Q: What does MPB, on r2SCAN with the gap of HSE06 give for As1 Ru1 Te1 (P2_1/c, monoclinic) (remark: the shortest wavelength that was tried)?
A: The shortest wavelength at which a waveguide's dispersion is anomalous is 840 nm.

Task: estimate the MPB, on r2SCAN+rVV10 result for Cd3 In2 Se6 (R3, rhombohedral) (gap: own).
Answer: shortest wavelength at which a waveguide's dispersion is anomalous 1334 nm

Q: What does MPB, on r2SCAN with the gap of HSE06 give for Sr2MgGe2O7 (P-421m)?
A: The shortest wavelength at which a waveguide's dispersion is anomalous is 661 nm.

Q: What does MPB, on r2SCAN+rVV10 with the gap of HSE06 give for In5 Rb1 S8 (C2/m, monoclinic)?
A: The shortest wavelength at which a waveguide's dispersion is anomalous is 784 nm.

Task: estimate the MPB, on r2SCAN with the gap of HSE06 result for Ag2Ta4O11 (R-3c).
Answer: shortest wavelength at which a waveguide's dispersion is anomalous 637 nm

Task: estimate the MPB, on r2SCAN with the gap of HSE06 result for In2GeS (I-42d).
Answer: shortest wavelength at which a waveguide's dispersion is anomalous 2286 nm

Q: What does MPB, on r2SCAN+rVV10 with the gap of HSE06 give for Li1 N4 Re1 Sr2 (P2_1/m, monoclinic)?
A: The shortest wavelength at which a waveguide's dispersion is anomalous is 703 nm.

Task: estimate the MPB, on r2SCAN with the gap of HSE06 result for In1 O3 Ta1 (C2/m, monoclinic).
Answer: shortest wavelength at which a waveguide's dispersion is anomalous 922 nm

Task: estimate the MPB, on r2SCAN with the gap of HSE06 result for Al2GeTe (I-42d) (remark: the shortest wavelength that was tried).
Answer: shortest wavelength at which a waveguide's dispersion is anomalous 842 nm

Task: estimate the MPB, on r2SCAN with the gap of HSE06 result for CaLaMgTaO6 (Pc).
Answer: shortest wavelength at which a waveguide's dispersion is anomalous 573 nm

Q: What does MPB, on r2SCAN with the gap of HSE06 give for B2 Mg1 O6 Zr1 (R-3, rhombohedral)?
A: The shortest wavelength at which a waveguide's dispersion is anomalous is 580 nm.

Task: estimate the MPB, on r2SCAN+rVV10 with the gap of HSE06 result for chalcopyrite CuGaTe2 (I-42d).
Answer: shortest wavelength at which a waveguide's dispersion is anomalous 1040 nm

Task: estimate the MPB, on r2SCAN with the gap of HSE06 result for scheelite-type calcium molybdate.
Answer: shortest wavelength at which a waveguide's dispersion is anomalous 633 nm

Q: What does MPB, on r2SCAN with the gap of HSE06 give for As2 Be1 K4 (R-3m, rhombohedral)?
A: The shortest wavelength at which a waveguide's dispersion is anomalous is 1196 nm.

Q: What does MPB, on r2SCAN with the gap of HSE06 give for pyrochlore yttrium pyrogermanate (Fd-3m, cubic)?
A: The shortest wavelength at which a waveguide's dispersion is anomalous is 539 nm.

Task: estimate the MPB, on r2SCAN with the gap of G₀W₀@r2SCAN result for O7 Sb1 Y3 (Cmcm, orthorhombic) (gap: G0W0).
Answer: shortest wavelength at which a waveguide's dispersion is anomalous 539 nm

Task: estimate the MPB, on r2SCAN with the gap of HSE06 result for weberite-type La3TaO7 (Cmcm).
Answer: shortest wavelength at which a waveguide's dispersion is anomalous 583 nm

Task: estimate the MPB, on r2SCAN with the gap of HSE06 result for Ga2AlTe3 (C2/m).
Answer: shortest wavelength at which a waveguide's dispersion is anomalous 768 nm